First-principles data

[rMS-RPBEl] Ag5Cu2 in I4/mmm: density of states within about 0.2 eV of the Fermi energy = 0.279 states/eV per atom
[vdW-DF-cx] CrW4V5 in P4/mmm: density of states within about 0.2 eV of the Fermi energy = 0.861 states/eV per atom
[r²SCAN+rVV10] Ga4Co5Mn in P4/mmm (remark: doubtful): density of states within about 0.2 eV of the Fermi energy = 0.358 states/eV per atom, spin polarization near the Fermi level = 13.10 %, highest spin magnetic moment among all atomic sites = 3.352 Bohr magnetons
[HSE06] AlW, (001) thin film, about 12 Å thick ({100} on the underlying cubic axes), with Si for the outermost Al: density of states within about 0.2 eV of the Fermi energy = 0.287 states/eV per atom
[LDA] TaHf2Si2 in P4/mbm: density of states within about 0.2 eV of the Fermi energy = 0.386 states/eV per atom
[PBEsol+D3(BJ)] La3B2N4, (100) thin film, about 7 Å thick: density of states within about 0.2 eV of the Fermi energy = 0.352 states/eV per atom
[r²SCAN+D3(BJ)-ATM+SOC] V5Ge in Cmmm, (100) face, 4.1 Å film: density of states within about 0.2 eV of the Fermi energy = 1.124 states/eV per atom
[r²SCAN] NiCa6Sb2 in P-62m, (10-10) face, 21.4 Å film: density of states within about 0.2 eV of the Fermi energy = 0.558 states/eV per atom
[PBEsol] AlZnAgSc in F-43m, (110) face, 6.8 Å film: density of states within about 0.2 eV of the Fermi energy = 0.638 states/eV per atom
[PBEsol] RhCr5 in P4/mmm, (101) face, 10.8 Å film (remark: doubtful): density of states within about 0.2 eV of the Fermi energy = 1.036 states/eV per atom, spin polarization near the Fermi level = 19.96 %, highest spin magnetic moment among all atomic sites = 2.615 Bohr magnetons
[OFR2] Zn3Sr in R-3m, (11-20) face, 8.6 Å film: density of states within about 0.2 eV of the Fermi energy = 0.493 states/eV per atom
[vdW-DF-cx] AgV3S6 in R-3, (11-20) face, 5.5 Å film (remark: doubtful: the cells may differ in a second way, such as a distortion that only some of them made, so their differences needn't come from the stated change): density of states within about 0.2 eV of the Fermi energy = 0.494 states/eV per atom
[PBEsol] Ni5Pt2Fe2, (100) thin film, about 12 Å thick (on the ordered crystal's own axes), with Mn for the outermost Ni: density of states within about 0.2 eV of the Fermi energy = 1.073 states/eV per atom, spin polarization near the Fermi level = -45.36 %, highest spin magnetic moment among all atomic sites = 3.225 Bohr magnetons
[HSE06] ordered Mg0.5Zn0.5Sc in P4mm, (110) face, 8.9 Å film: density of states within about 0.2 eV of the Fermi energy = 0.621 states/eV per atom
[LDA] Ru2Ti3 in P4/mmm: density of states within about 0.2 eV of the Fermi energy = 0.618 states/eV per atom
[r²SCAN+D3(BJ)+SOC] ReMo4S8Se2 in Cm, 2D sheet, 1 layer (remark: doubtful: the average over energy may be far from the value at the Fermi level itself, and can even change the other way): density of states within about 0.2 eV of the Fermi energy = 0.450 states/eV per atom
[r²SCAN] TiNbWAl in F-43m, (110) surface, 6.7 Å film: density of states within about 0.2 eV of the Fermi energy = 0.703 states/eV per atom
[r²SCAN+SOC] Zn5Au2Ir in I4/mmm: density of states within about 0.2 eV of the Fermi energy = 0.255 states/eV per atom
[PBEsol] Ag2Pt3, (0001) thin film, about 12 Å thick: density of states within about 0.2 eV of the Fermi energy = 0.658 states/eV per atom
[HSE06] CaYS2 in P4/mmm, (110) surface, 11.0 Å film: density of states within about 0.2 eV of the Fermi energy = 0.206 states/eV per atom
[r²SCAN] AlY3 in Pm-3m, (111) face, 10.9 Å film: density of states within about 0.2 eV of the Fermi energy = 1.283 states/eV per atom
[LDA] ordered Mg2In2.5Ga0.5, (001) thin film, about 14 Å thick (on the ordered crystal's own axes) (remark: doubtful): density of states within about 0.2 eV of the Fermi energy = 0.379 states/eV per atom
[PBEsol] RhNb4Ti4 in I4/mmm: density of states within about 0.2 eV of the Fermi energy = 1.478 states/eV per atom
[r²SCAN+rVV10] NiIr2La2 in Immm: density of states within about 0.2 eV of the Fermi energy = 0.454 states/eV per atom